Simulation summary

Crystal  Case  Method  Remark  Minimum segregation energy over all sites, relative to a substitutional site in bulk Ru (negative if bound) [eV]
P at the Σ7 (0001) twist grain boundary in hcp Ru  one solute atom per 1.33 nm²  r2SCAN  this method missed its lab check  -1.13